| Compound | Symmetry | Case | Method | Result | experiment |
|---|---|---|---|---|---|
| Zn2SnGeP4 | I-4 | - | r2SCAN | volume 21.2 A^3/atom | - |
| Cu3CdTi4O12 (copper cadmium titanium oxide) | Im-3 | evaluated at temperature T = 300 K | r2SCAN | force from third-order IFCs as % of that from second-order IFCs at classical thermal displacements 15; 100 × τ_4ph⁻¹/τ_total⁻¹ for heat-carrying modes 19; tunnelling contribution as a percentage of thermal conductivity 32 | - |
| Mn3FeB4 (manganese iron boride) | Pm | - | PBEsol | bulk resistivity at room temperature 41.0 μΩ-cm | - |
| GeSe | Pmmn | - | HSE06 | high-frequency dielectric constant 21.9; refractive index n 4.68; birefringence 1.682; sub-bandgap reflectance 0.419; high-frequency polarizability α∞ 9.91 Å³ per formula unit | GeSe (Pnma): refractive index 4.25 (at 589 nm) |